Computed values

AgSb2BiSe6, ultrathin sheet / LDA (remark: doubtful) / ionisation energy: 5.47 eV
Sn3S4Se2, ultrathin sheet, +1.5% biaxial strain in its plane / r²SCAN / ionisation energy: 6.64 eV
PtO2, ultrathin sheet / LDA / ionisation energy: 7.10 eV
NpTeO5, ultrathin sheet / PBEsol / ionisation energy: 5.57 eV
ordered W0.5Mo0.5O3, ultrathin sheet, +1.6% biaxial strain in its plane / TASK (remark: doubtful) / ionisation energy: 8.76 eV
C3NH5Cl, ultrathin sheet / r²SCAN / ionisation energy: 7.08 eV
Zr3TeSeS4, sheet / PBEsol / ionisation energy: 5.73 eV
ScSbSe3, sheet, +1.6% biaxial strain in its plane / PBEsol (remark: doubtful) / ionisation energy: 6.24 eV
InS, ultrathin sheet / LDA / ionisation energy: 6.59 eV
PbFBr, ultrathin sheet / PBEsol / ionisation energy: 7.05 eV
B2NSb, ultrathin sheet, +0.75% biaxial strain in its plane / PBEsol / ionisation energy: 4.54 eV
GaB3N2P2, sheet, +2% uniaxial strain in its plane, at right angles to a shortest lattice vector, other dimensions held / PBEsol (remark: doubtful) / ionisation energy: 5.14 eV
HfSn2S6, ultrathin sheet, +1.2% biaxial strain in its plane / SCAN / ionisation energy: 7.06 eV
CdPb5O6, ultrathin sheet, on the lattice of CdSn5O6 / HSE06 (remark: doubtful) / ionisation energy: 5.16 eV
GeSb2Se4, ultrathin sheet / r2SCAN+rVV10 (remark: doubtful) / ionisation energy: 4.94 eV
Ge2Bi2Se5, ultrathin sheet / PBEsol / ionisation energy: 5.43 eV
ordered Hf0.8Zr0.2Se2, ultrathin sheet, +0.75% biaxial strain in its plane / optPBE-vdW / ionisation energy: 5.88 eV
ordered GeSe0.5Te0.5, ultrathin sheet / LDA / ionisation energy: 4.56 eV
ordered WS1.5Te0.5, ultrathin sheet / LDA (remark: doubtful) / ionisation energy: 6.07 eV
PbI2, ultrathin sheet, +0.5% biaxial strain in its plane / rSCAN / ionisation energy: 6.75 eV
Mo2S3Te, sheet / HSEsol (remark: doubtful) / ionisation energy: 6.50 eV
TiSSe, ultrathin sheet, +4% uniaxial strain in its plane, at right angles to a shortest lattice vector, other dimensions held / HSE06 / ionisation energy: 5.40 eV
TiS2, ultrathin sheet, +2% biaxial strain in its plane / r²SCAN / ionisation energy: 6.31 eV
ordered SnSe0.5Te0.5, ultrathin sheet / LDA / ionisation energy: 4.25 eV